DFT results

formula, case, functional, remark, thermodynamic threshold energy at 0 K [eV]
SeOBr2⁺ + O + 2e⁻ channel in electron ionization of gaseous SeO2Br2, -, B2GP-PLYP-D3(BJ)//ωB97X-D3(BJ), not checked against measurements, 12.78
HfOI⁻ + I dissociation channel of electron attachment to an isolated HfOI2 molecule, -, B2GP-PLYP-D3(BJ)//ωB97X-D3(BJ), not checked against measurements, 1.71
the gas-phase dissociative electron attachment e⁻ + AlCl3(NCMe) → AlCl2(NCMe)⁻ (as loosely held pieces) + Cl, NCMe: acetonitrile, B2GP-PLYP-D3(BJ)//ωB97X-D3(BJ), not checked against measurements, 3.41
AlF2(CO)⁺ + F + 2e⁻ channel in electron ionization of gaseous AlF3(CO), -, r²SCAN-D4//ωB97X-D3(BJ), not checked against measurements, 14.23
dissociative ionization of gaseous GaHF2 into GaF2 + H⁺ + 2 e⁻ by electron impact, -, B2GP-PLYP-D3(BJ)//ωB97X-D3(BJ), not checked against measurements, 16.91
the gas-phase dissociative electron attachment e⁻ + ZnMe2(SMe2) → ZnMe(SMe2) + CH3⁻, -, PBE0-D3(BJ)//ωB97X-D3(BJ), not checked against measurements, 3.12
ZrH⁻ + F dissociation channel of electron attachment to an isolated ZrHF molecule, -, CCSD(T)//ωB97X-D3(BJ), not checked against measurements, 5.93
dissociative electron capture by gaseous MnI(CO)3 to give Mn(CO)3 + I⁻, -, B2GP-PLYP-D3(BJ)//ωB97X-D3(BJ), not checked against measurements; the double hybrid and the other functionals disagree; a ground state's spin is unsure; spin-contaminated, 0.83